Computed values

LaYGa2Al2 in P-3m1 by rev-vdW-DF2 (remark: doubtful: it includes the strain energy of another functional's geometry) -> formation energy -0.6 eV/atom
Cs2SnCl5Br in I4mm by PET-OMat-S+D3(BJ) (machine-learned potential) -> elastic constant C44 7.50 GPa, Poisson's ratio (Hill average) 0.279, longitudinal speed of sound in a polycrystal 2.298 km/s, transverse speed of sound in a polycrystal 1.273 km/s, elastic Debye temperature 132.3 K
HgZn₄SeTe₄ in R3m, rhombohedral by HSE06 hybrid DFT -> theoretical smallest direct gap 0.813 eV
PbGe₂Si₅ in Pmm2, orthorhombic by r²SCAN0+SOC -> theoretical band gap 1.0 eV
In₄AlGaP₂As₄ in Cm, monoclinic, +1.5% biaxial strain in the (001) plane by PET-MAD-S 1.6+D3(BJ) (machine-learned potential) (remark: without LO-TO splitting) -> highest zone-center phonon 351 cm-1
AgGeSeS₂ in C2/m, monoclinic by optB88-vdW -> density of states within about 0.2 eV of the Fermi level 0.593 states/eV per atom
V4SeS7 in R3m by HSE06+D3(BJ) -> largest spin moment on one atom 1.176 μB
TaRhPt in Imm2, orthorhombic by DFT (PBEsol) -> density of states within about 0.2 eV of the Fermi level 0.669 states/eV per atom, mean Fermi velocity 4.657 10⁵ m/s, shear modulus (Hill average) 104.7 GPa, Young's modulus (Hill average) 278.6 GPa, Drude plasma energy (mean over directions) 5.498 eV, resistivity times mean free path, ρλ (mean over directions) 8.995 10⁻¹⁶ Ω m²
Cd5S3Se2 in I-4m2, +2% uniaxial strain along [001] by HSE06 hybrid DFT -> mean transverse strain -0.816 %
Bi₂InS₄Cl in C2/m, monoclinic by r2SCAN meta-GGA -> lattice constant a 12.53 Å, lattice constant b 3.916 Å, lattice constant c 8.846 Å, density 5.971 g/cm³, mean distance to the nearest neighbour 2.699 Å, β of the conventional cell 116.9 °
InAlPAs in Pmm2, +1.5% uniaxial strain along [001] by DFT (PBEsol) -> volume 24 Å³/atom
Pd₅InSb in P4/mmm, tetragonal by r²SCAN+rVV10 -> formation energy -0.5 eV/atom
aluminum monoxycarbide in R3̄m, rhombohedral by MACE-MPA-0 (machine-learned potential) -> elastic constant C44 70.53 GPa, Poisson's ratio (Hill average) 0.303, longitudinal speed of sound in a polycrystal 9.427 km/s, transverse speed of sound in a polycrystal 5.014 km/s, elastic Debye temperature 765.9 K
Co₅Al₃ in Im3̄m, cubic by DFT-LDA -> magnetic moment 0.3 μB/atom
SnZrCl₆ in R3̄, rhombohedral, -0.8% uniaxial strain along [0001] by DD-r²SCANH -> theoretical band gap 4.1 eV
ScZrSnC in P-3m1 by HSE06 hybrid DFT -> volume 18 Å³/atom
SrSeO4 in I41/a, -2.25% biaxial strain in the (001) plane by HLE17 -> theoretical band gap 4.5 eV
lithium aluminum telluride in P3̄m1, trigonal by r²SCAN+SOC (remark: doubtful: it includes the strain energy of another functional's geometry) -> formation energy -0.7 eV/atom
In₂Ga₃BN₆ in Pmm2, orthorhombic by optB88-vdW -> theoretical band gap 0.5 eV
RbScMgBr₆ in P312, trigonal by DFT (PBEsol) -> formation energy -1.8 eV/atom
Zr2TiNi in P4/mmm by r2SCAN meta-GGA -> density 6.618 g/cm³, mean distance to the nearest neighbour 2.826 Å, lattice constant a 3.173 Å, lattice constant c 7.201 Å, mean distance from the Ni site to its 12 nearest neighbours 2.906 Å
Ca2Rh3Zn in R-3m by HSE06 hybrid DFT -> lowest optical phonon at the zone centre (negative if imaginary) 83.21 cm⁻¹
NaLiCuPS₄ in I4̄, tetragonal, -0.8% biaxial strain in the (001) plane by HISS -> theoretical smallest direct gap 3.956 eV
CuAl2AsS2 in I-4m2 by HSE06 hybrid DFT -> volume 20 Å³/atom